Simulation summary

Sr3In4Ge2 (C2/m)
functional: DFT-r2SCAN
mean Bader basin volume (Sr): 20.7 Å³
mean Bader basin volume (In): 31.3 Å³
mean Bader basin volume (Ge): 34.8 Å³

Hf<sub>4</sub>C<sub>2</sub>TeSe (P-6m2)
functional: DFT-r2SCAN
mean Bader basin volume (Hf): 13.0 Å³
mean Bader basin volume (C): 15.0 Å³
mean Bader basin volume (Te): 27.7 Å³
mean Bader basin volume (Se): 23.8 Å³